Computed values

According to r2SCAN meta-GGA, the Ni_Pd defect (site 1 of 5) in CrPd₁₄Ag [P4/mmm] (1 in 28) (remark: doubtful) has a net spin moment of the cell of 5.761 μB.
According to optB88-vdW, the Ga_Te× defect in MgGaAlSe₃Te [P1] (35-atom cell) has a net spin moment of the cell of 0.999 μB and a largest spin moment on one atom of 0.197 μB.
At the r2SCAN meta-GGA level, the Al_Ge defect in Ba₂ZrGeO₆ [Fm-3m] (1 in 4) (remark: doubtful) shows a net spin moment of the cell of 0.332 μB and a largest spin moment on one atom of 0.031 μB.
At the r2SCAN+rVV10 level, the In_Sn defect in SrSnTeO₆ [P312] (1 in 6) shows a net spin moment of the cell of 1 μB and a largest spin moment on one atom of 0.110 μB.
According to DFT (PBEsol), the Fe_Zn defect in monoclinic ZnWO₄ (1 in 4) has a net spin moment of the cell of 4 μB and a largest spin moment on one atom of 3.418 μB.
According to r2SCAN+rVV10, the Br_O defect in spinel Ni₂GeO₄ (1 in 16) has a net spin moment of the cell of 15 μB and a largest spin moment on one atom of 1.667 μB.
At the r2SCAN+D4 level, the Va_As× defect in CaGa₂As₂O₇ [R32] (36-atom cell) shows a net spin moment of the cell of 3 μB and a largest spin moment on one atom of 0.620 μB.
At the r2SCAN meta-GGA level, a neutral Sb-on-In antisite (site 3 of 5) in In5P2Sb3 [Cm] (40-atom cell) (remark: doubtful) shows a net spin moment of the cell of 0.222 μB and a largest spin moment on one atom of 0.059 μB.
According to r2SCAN+rVV10, the Co_Zn defect (site 2 of 2) in 4H-ZnS (1 in 16) has a net spin moment of the cell of 3 μB and a largest spin moment on one atom of 2.417 μB.
At the LDA+U level, the Zn_Ti defect in geikielite (MgTiO₃) (1 in 8) shows a net spin moment of the cell of 2 μB and a largest spin moment on one atom of 0.316 μB.
According to r2SCAN meta-GGA, the H_O defect in LiFeC₂O₆ [R-3] (1 in 24) (remark: not the ground state) has a net spin moment of the cell of 19 μB and a largest spin moment on one atom of 4.093 μB.
At the Hartree-Fock level, the Bi_Ru defect in 6H-perovskite Ba₃CaRu₂O₉ (1 in 4) (remark: not the ground state) shows a net spin moment of the cell of 9 μB and a largest spin moment on one atom of 2.259 μB.
At the BEEF-vdW level, Ir substituting for Co in CoPO4 [Pnma] (1 in 8) (remark: not the ground state) shows a net spin moment of the cell of 26 μB and a largest spin moment on one atom of 2.931 μB.
At the WC level, the Fᵢ× defect in CsSc₂F₇ [Cmmm] (30-atom cell) shows a net spin moment of the cell of 1 μB and a largest spin moment on one atom of 0.483 μB.
At the DFT (PBEsol) level, the O_Cl defect in Cs₃Cl₂Br [P-3m1] (1 in 8) shows a net spin moment of the cell of 1 μB.
According to r2SCAN meta-GGA, the Cr_Mn defect (site 1 of 2) in Mn₂FeTaO₆ [R3] (1 in 8) has a net spin moment of the cell of 17 μB and a largest spin moment on one atom of 4.264 μB.
According to BEEF-vdW, the Sb_W defect in WAlO₄ [C2/m] (1 in 6) (remark: doubtful) has a net spin moment of the cell of 0.000 μB and a largest spin moment on one atom of 0.000 μB.
According to r2SCAN+rVV10, the Cl_O defect (site 1 of 5) in ScAlTiO₅ [Cmc2₁] (1 in 30) has a net spin moment of the cell of 1 μB and a largest spin moment on one atom of 0.743 μB.
According to r2SCANh, a neutral In vacancy (site 5 of 7) in In7N2PAs4 [Imm2] (28-atom cell) (remark: doubtful: a missing or small moment may come from starting with too little spin, or none) has a net spin moment of the cell of 0.000 μB and a largest spin moment on one atom of 0.000 μB.
According to SCAN+rVV10, the Va_In× defect (site 2 of 4) in In₄AlP₄Sb [Cm] (30-atom cell) (remark: doubtful: the moment doesn't fit the electron count, so bands are partly filled on this k-mesh) has a net spin moment of the cell of 1.444 μB and a largest spin moment on one atom of 0.266 μB.
At the HSEsol level, the Va_Mn× defect in SrCuMnSe₃ [Cmcm] (36-atom cell) shows a net spin moment of the cell of 17.07 μB and a largest spin moment on one atom of 4.364 μB.
According to HSE12s, the Cu_Zn defect in MnZnSnSe₄ [Imma] (1 in 4) has a net spin moment of the cell of 18.52 μB and a largest spin moment on one atom of 4.579 μB.
According to HSE06+D3(BJ), the Va_In× defect (site 2 of 6) in In₃GaSe₂S₂ [P3m1] (48-atom cell) (remark: doubtful) has a net spin moment of the cell of 1 μB.
At the HSE06 hybrid DFT level, the As_Ge defect in Mn₃Cu₄Ge₂ [P-62m] (1 in 6) (remark: doubtful) shows a net spin moment of the cell of 33.78 μB.
At the DFT-LDA level, the Mg_Si× defect in MgAg₂SiS₄ [I-42m] (32-atom cell) (remark: doubtful: the moment doesn't fit the electron count, so bands are partly filled on this k-mesh) shows a net spin moment of the cell of 0.756 μB and a largest spin moment on one atom of 0.072 μB.
According to DFT (PBEsol), the Va_Al× defect in MnCrAlO₄ spinel [Imma] (28-atom cell) has a net spin moment of the cell of 9.043 μB and a largest spin moment on one atom of 3.835 μB.
According to DFT (PBEsol), a neutral C vacancy (site 1 of 3) in a sheet of CuB2C8N8 (19-atom cell) has a net spin moment of the cell of 3 μB and a largest spin moment on one atom of 1.146 μB.
According to r2SCAN meta-GGA, a neutral O vacancy in CsRb2IrO4 [I-4m2] (32-atom cell) (remark: doubtful) has a net spin moment of the cell of 6 μB.
According to DFT-LDA, the Ru_Be defect in zincblende BeSe (1 in 27) has a net spin moment of the cell of 1.999 μB and a largest spin moment on one atom of 1.209 μB.
According to DFT (PBEsol), the Ti_Y defect in Mg₂YAg [Cmcm] (1 in 8) (remark: doubtful) has a net spin moment of the cell of 1.594 μB.
At the r2SCAN meta-GGA level, the Se_Cu× defect (next to 1 Cu, 2 S, 2 Se and 2 Zr) in Cu₂ZrSSeTe [P-1] (24-atom cell) (remark: doubtful: the moment doesn't fit the electron count, so bands are partly filled on this k-mesh) shows a net spin moment of the cell of 0.766 μB and a largest spin moment on one atom of 0.250 μB.
According to DFT-LDA, the Clᵢ× defect in MnCl₄ [P2/c] (30-atom cell) has a net spin moment of the cell of 19 μB and a largest spin moment on one atom of 3.801 μB.